First-principles data

r²SCAN+rVV10 shifted to the HSE06 gap run on lithium bismuth oxide LiBiO2 (space group P4/nmm, no. 129) finished: refractive index perpendicular to the c axis at 589 nm = 2.83, real part of the refractive index for E ∥ c at 589 nm = 2.27
hybrid DFT (HSE06) run on thallium lead yttrium bromide TlPb2YBr8 (space group P2/m, no. 10) finished: calculated bandgap = 3.4 eV
DFT (r2SCAN) run on Na4Ga3Ge3O12Br sodalite finished: abs(C_Q) for Ga = 1.31 MHz, highest nuclear quadrupole resonance frequency of gallium = 0.657 MHz, V_zz(Ge) = 0.55 ×10²¹ V/m², EFG asymmetry (Ge) = 0.00, abs(C_Q) for Ge = 2.61 MHz, highest nuclear quadrupole resonance frequency of germanium = 0.435 MHz
r²SCAN shifted to the HSE06 gap run on Au1 O8 Rb1 S2 (space group C2/m, no. 12) finished: threshold energy for direct absorption of 1 per micrometer = 3.39 eV, calculated optical absorption onset relative to E_g = 0.42 eV, threshold energy for direct absorption of 10 per micrometer = 3.42 eV, direct absorption coefficient at 589 nm = 0.00 per μm, limiting efficiency of a 0.5-micrometre-thick solar cell based on the direct absorption spectrum = 2.1 %
DFT (r2SCAN) run on Ti2Nb5Mo4 (space group C2/m) finished: titanium 3d occupation number per atom = 2.8, DOS-weighted average of E − E_F over occupied Ti 3d states = -1.35 eV, niobium 4d occupation number per atom = 4.2, DOS-weighted average of E − E_F over occupied Nb 4d states = -1.92 eV, molybdenum 4d occupation number per atom = 5.3, DOS-weighted average of E − E_F over occupied Mo 4d states = -1.85 eV
r²SCAN+rVV10 run on K2CeI4Br2 (space group C2/m) finished: atomic volume = 40 Å3/atom
DFT (r2SCAN) run on lutetium nickel boride LuNi2B2 (space group C2/c, no. 15) finished: unscreened plasma frequency = 3.49 eV, r.m.s. Fermi speed = 3.41 ×10⁵ m/s, ρ_0 × λ = 15.4 ×10⁻¹⁶ Ω m², plasma frequency along the direction where it is lowest = 2.63 eV, ħω_p (max) = 4.11 eV, resistivity–mean free path product along the best axis = 12.0 ×10⁻¹⁶ Ω m²
r²SCAN+U run on cesium cerium bromide Cs2CeBr5 (space group Pnma, no. 62) finished: average volume of cesium atoms by Bader partitioning = 39.3 Å3, average volume of cerium atoms by Bader partitioning = 21.3 Å3, average volume of bromine atoms by Bader partitioning = 42.0 Å3
DFT (r2SCAN) run on dysprosium erbium yttrium nitride DyErY2N4 (space group P2/m, no. 10) finished: hole mass along the b-axis = 0.50 m₀, hole effective mass perpendicular to that direction = 0.52 m₀
DFT (r2SCAN) run on intermetallic ScTiCoRh (space group P4mm, no. 99) finished: atomic volume = 15 Å3/atom
DFT (r2SCAN) run on intermetallic SrCa2Al6 (space group P6/mmm, no. 191) finished: real permittivity ε′ at 633 nm = -4.5, ε_2 at 633 nm = 20
r²SCAN+rVV10 run on K2OsBr4Cl2 (space group C2/m) finished: avg. spin mag. moment per Os (own + induced) = 2 Bohr magnetons
r²SCAN+U run on gallium zirconium molybdenum oxide GaZrMoO6 (space group P42nm, no. 102) finished: atomic volume = 11 Å3/atom
DFT (r2SCAN) run on Ba2LuIrO6 (space group Fm-3m) finished: interband contribution to ε_2 at 0.5 eV = 1.9, interband contribution to ε_2 at 0.75 eV = 0.30, interband contribution to ε_2 at 1 eV = 0.05, interband contribution to ε_2 at 1.25 eV = 0.00, interband contribution to ε_2 at 1.5 eV = 0.00, interband contribution to ε_2 at 2 eV = 0.73
DFT (r2SCAN) run on yttrium silicide Y2Si (space group Cmcm, no. 63) finished: ΔH_f = -0.6 eV/atom
r²SCAN+U run on Cr1 Li4 O6 Sb1 (space group C2, no. 5) finished: effective mass of conduction electrons along a direction inclined 3° to the reciprocal lattice vector a* = 0.74 m₀, effective electron mass in the b direction = 0.77 m₀, m_e* (3° from [001]) = 1.4 m₀